ordered Sr$_{0.5}$Ca$_{0.5}$CuP in P$\bar{3}$m1, (11$\bar{2}$0) surface, film 6.0 angstroms in thickness by r2SCAN+rVV10 -> surface formation energy 1.3 J/m²